Task: estimate the r²SCAN+rVV10 result for trigonal Re$_2$TlRbO$_8$ (space group P$\bar{3}$m1, No. 164).
Answer: E_above_hull 76 meV per atom, E$_{coh}$ 5.28 eV per atom, density 4.81 g/cm³ and formation energy with SOC -1.753 eV per atom

Q: What does r²SCAN+U give for monoclinic BaFe$_2$Se$_4$O$_{12}$ (space group P2/c, No. 13)?
A: The Pugh ratio (K/G) is 2.09, the longitudinal wave speed c$_L$ is 4.44 km/s, the shear sound velocity is 2.40 km/s, the average acoustic velocity is 2.68 km/s, the Debye temperature (Θ$_D$) is 324 K and the minimal lattice thermal conductivity (k$_{min}$) is 0.85 W/m-K.

Q: What does r2SCAN give for tetragonal In$_4$Zn$_3$AgLa$_2$ (space group P$\bar{4}$m2, No. 115)?
A: The partial DOS of La 5d states at E$_F$ per eV and La atom is 0.68, the partial DOS of La 4f states at E$_F$ per eV and La atom is 0.088, the partial DOS of Ag 4d states at E$_F$ per eV and Ag atom is 0.058, the partial DOS of Zn 3d states at E$_F$ per eV and Zn atom is 0.010, the partial DOS of In 5s states at E$_F$ per eV and In atom is 0.037 and the partial DOS of In 5p states at E$_F$ per eV and In atom is 0.32.

Task: estimate the r²SCAN+U result for K2NiTeO6 (space group R3).
Answer: energy offset between the first and second valence bands 0.22 eV